Within r²SCANh, orthorhombic SrTa$_{3}$O$_{6}$ [#71] is found to have a calculated band-gap energy of 0.21 eV.
Fe1 Mo1 O3 [R3̄, no. 148] was studied in r²SCAN+U, where its calculated band-gap energy equals 1.67 eV.
Within HSE06, orthorhombic BaSr$_{3}$Si$_{2}$ [#31] is found to have a calculated band-gap energy of 0.55 eV.
Within r²SCAN, triclinic RbSmGaH$_{7}$ [#2] (remark: 4f levels left out) is found to have a calculated band-gap energy of 2.04 eV.